DFT results

We ran r2SCAN-D4//PBE0-D3(BJ) on the gas-phase reaction cyclo[C(CH2CH3)(SiH3)CHCHCHCH] → cyclo[CH(CH2CH3)CHCHCHCH] + SiH2 (remark: not checked against measurements) and found that its reaction enthalpy ΔrH at T = 298 K is 265.6 kJ mol⁻¹.
We ran RPBE//PBE0-D3(BJ) on the gas-phase reaction Al(C2H5)2(MeCp) → Al(C2H5)2 + MeCp (remark: not checked against measurements) and found that its reaction enthalpy ΔrH at T = 298 K is 251.2 kJ mol⁻¹.
We ran PBE0-D3(BJ)//ωB97X-D3(BJ) on the gas-phase oxidative addition (OA) step [Rh(acac)(CO)] + SiH₄ → [RhH(SiH₃)(acac)(CO)] (acac: acetylacetonate) (remark: the same calculation in ωB97M-V missed its lab check on transition metals' reaction enthalpies; the bond is only partly broken in the product) and found that its enthalpy change of the reaction at 298 K is -167.9 kJ mol⁻¹.
When the gas-phase reaction Mo((CH3)3CN)2(N(CH3)2)2 → Mo((CH3)3CN)(N(CH3)2)2 + (CH3)3CN is calculated with r2SCAN+rVV10//PBE0-D3(BJ) (remark: not checked against measurements; a ground state's spin is unsure; a species has a lower, rearranged form), the reaction enthalpy ΔrH at T = 298 K is 482.1 kJ mol⁻¹.